First-principles data

Compound, Space group, Method, Remark, ΔE_f [eV per atom]
cubic HfIrPdSc, F-43m, r2SCAN meta-GGA, -, -0.96
rhombohedral NiPtRu2, R3m, r2SCAN meta-GGA, -, 0.07
Rb2HgO2, I4/mmm, DFT-LDA, doubtful: it includes the strain energy of another functional's geometry, -1.18
monoclinic Mn2NiRhSe8, C2/m, rVV10, not the ground state, -0.36